Simulation summary

CaNiRuGe2 (No. 119), (100) face, 4.0 Å thick film / vdW-DF-C09 (remark: doubtful: it includes the strain energy of another functional's geometry) / surface energy 1.76 J/m²
YScAsSe (No. 160), neutral Va_Se, 52-atom supercell / r2SCAN+SOC / density of states within about 0.4 eV of the Fermi level 0.480 states/eV per atom
monoclinic CoGeO3, Al_Ge, substitution level 1/8 / r2SCAN / net spin moment of the cell 25 μB / largest spin moment on one atom 2.763 μB
Pb6SSe5 (No. 12) / GFN1-xTB (tight binding) / volume 25.5 Å³ per atom
SnC (C2/m) / PET-OMAD-S (machine-learned potential) / formation energy 0.71 eV per atom
Cu2HgSnS3Te (No. 8), P_S (site 2 of 2), substitution level 1/12 / r2SCAN / lattice constant a 8.111 Å / lattice constant b 8.107 Å / lattice constant c 6.938 Å / mean distance from the doped site to its 4 nearest neighbours 2.359 Å / change in volume per atom -0.138 %
TiAl (No. 51), (010) face, 13.5 Å thick film / mBEEF / work function 4.13 eV
ZnBi2F8 (No. 12), (010) face, 3.7 Å thick film / HISS / electron affinity 2.99 eV